Simulation summary

r2SCAN+rVV10//rev-vdW-DF2 run on decomposition of adsorbed CH3CO to adsorbed CH3 and adsorbed CO on the Ir(111) surface (remark: the same calculation in rev-vdW-DF2 missed its lab check) finished: intrinsic activation energy of the surface step, from the adsorbed reactant = 1.39 eV